ordered LiTa0.5Nb0.5O2 [P-3m1, trigonal] ((2,2) superlattice) was studied in PET-OMat-S+D3(BJ) (machine-learned potential), where its volume equals 9.4 Å³/atom.

Al3P2As [Imm2, orthorhombic] ((100) in-plane biaxial strain of +0.5%) was studied in B1WC, where its theoretical band gap equals 2.16 eV.

Within hybrid DFT (HSE06), ZrRhAg2 [I4/mmm] is found to have a theoretical band gap of 0.00 eV.

Within DFT (r2SCAN), ordered Mg0.2Zn0.8S [I-4, tetragonal] is found to have a theoretical band gap of 2.96 eV.

TiVNi [I4mm] (on the lattice of TiNbNi) was studied in hybrid DFT (HSE06), where its theoretical band gap equals 0.00 eV.

Within CHGNet 0.3.0+D3(BJ) (machine-learned potential), MgBe2SeS2 [Cc] (+1.2% uniaxial strain along [001]) is found to have a lowest optical-branch frequency at the BZ center (negative for an imaginary mode) of 87.73 cm^-1.

Within HSE03, Sc4PSe3 [Pm-3m, cubic] ((111) in-plane biaxial strain of -1%) (remark: without LO-TO splitting) is found to have a maximum zone-center phonon frequency (no LO-TO splitting) of 299 cm^-1.

Within r2SCAN+D3(BJ)-ATM, WNb2Si2 [P4/mbm, tetragonal] is found to have a volume of 15.1 Å³/atom.

Within DFT (r2SCAN), TiWCu2Ge4 [P4mm, tetragonal] is found to have a volume of 14.6 Å³/atom.

Within SevenNet-l3i5 (machine-learned potential), Na2S5 [C2/m, monoclinic] is found to have a lowest optical-branch frequency at the BZ center (negative for an imaginary mode) of -271.9 cm^-1.

Within DFT-PBEsol, Ir3Ga2Al [P4/mmm, tetragonal] ((001) in-plane biaxial strain of +1.5%) is found to have a volume of 13.8 Å³/atom.

La3Au3Bi2SbH3 [R3, rhombohedral] was studied in DFT-PBEsol (remark: doubtful: the gap is so narrow that the bands may be inverted), where its hole effective mass mh* harmonically averaged over directions equals 0.124 m_0.

AlPd2 [I4/mmm, tetragonal] (at the lattice parameters of AlAu2) was studied in r2SCAN+SOC, where its DOS near EF (about ±0.2 eV) equals 0.413 states/eV per atom and its average Fermi velocity equals 7.400 10⁵ m/s.

1T-TaSe2 [P-3m1] (+0.8% uniaxial strain along [11-20]) was studied in HSE06+D3(BJ), where its lowest optical-branch frequency at the BZ center (negative for an imaginary mode) equals 163.3 cm^-1.

Within hybrid DFT (HSE06), CaY2SbN [P4/mmm, tetragonal] is found to have a theoretical band gap of 0.00 eV.

ordered Mg0.4Hg0.2Zn0.4Te [R3m, rhombohedral] was studied in RS-DDH, where its theoretical minimum direct band gap equals 1.501 eV.

ordered CdS0.5Se0.25Te0.25 [I-42m, tetragonal] was studied in Stillinger-Weber (force field), where its K0 equals 54 GPa.

KRhSe2 [R-3m, rhombohedral] was studied in hybrid DFT (HSE06), where its theoretical band gap equals 1.79 eV.

Within hybrid DFT (HSE06), LiGeN [P6_3mc, hexagonal] is found to have a theoretical band gap of 2.24 eV.

Within DFT (r2SCAN), Ti3Mo [P4/nmm] (remark: doubtful) is found to have a DOS near EF (about ±0.2 eV) of 1.724 states/eV per atom.

Within r2SCAN+D3(BJ)+SOC, ordered Ti0.5Hf0.5SSe [P-3m1, trigonal] (pressure: 6 GPa) is found to have a volume of 19.7 Å³/atom.

Within optB88-vdW, CsY2TlSe4 [P-6m2] (-0.5% uniaxial strain along [0001]) is found to have a volume of 30.6 Å³/atom.

Within MACE-MPA-0 (machine-learned potential), Ti6Al3C2N [Cm, monoclinic] ((010) in-plane biaxial strain of -1.2%) is found to have an E_strain of 3.696 meV per atom and a mean in-plane stress σ∥ (positive = tensile) of -3.678 GPa.

Within DFT (r2SCAN), ScAlN2 [I41/amd] (+1.5% biaxial strain in the (001) plane, other dimensions held) is found to have an average nearest-neighbor distance ⟨dNN⟩ of 2.036 angstrom, a shortest bond length from Al to its first coordination sphere of 1.981 angstrom and a longest Al–neighbour distance in the first coordination sphere of 2.222 angstrom.

Within DFT-PBEsol, Hf2AlSi2 [Immm] (+1.6% biaxial strain in the (010) plane, other dimensions held) (remark: without LO-TO splitting) is found to have a maximum zone-center phonon frequency (no LO-TO splitting) of 436 cm^-1.

Within DFT-PBEsol, SrPdO3 [C2/m, monoclinic] is found to have a lowest optical-branch frequency at the BZ center (negative for an imaginary mode) of 70.02 cm^-1, an average electronic part of the relative permittivity of 5.906 and a mean long-wavelength refractive index of 2.430.

Within DFT (r2SCAN), ordered Ba1.5Sr0.5GeS4 [Pm, monoclinic] (at the lattice parameters of Ba3SrGe2Se8) (remark: without LO-TO splitting) is found to have a maximum zone-center phonon frequency (no LO-TO splitting) of 390 cm^-1.

Within DFT (r2SCAN), Ca2BiI [R-3m, rhombohedral] is found to have a hole effective mass mh* harmonically averaged over directions of 0.433 m_0.

Within DFT (LDA), ZrIrGa5 [P4/mmm] is found to have a ΔHf of -0.50 eV/atom.

Bi2LuO4F [C2/m, monoclinic] was studied in DFT (r2SCAN), where its mass density equals 9.745 g/cm³, its average nearest-neighbor distance ⟨dNN⟩ equals 2.297 angstrom, its a-axis lattice constant equals 10.80 angstrom, its lattice parameter b equals 3.458 angstrom, its lattice parameter c equals 6.792 angstrom and its conventional unit-cell parameter β equals 114.7 °.

W3VSi2C6 [P3m1] was studied in WC, where its volume equals 11.7 Å³/atom.

Sn2PbSiO8 [C2/m, monoclinic] was studied in DFT (r2SCAN), where its mass density equals 7.349 g/cm³, its average nearest-neighbor distance ⟨dNN⟩ equals 1.908 angstrom, its a-axis lattice constant equals 9.111 angstrom, its lattice parameter b equals 6.284 angstrom, its lattice parameter c equals 4.741 angstrom and its conventional unit-cell parameter β equals 90.47 °.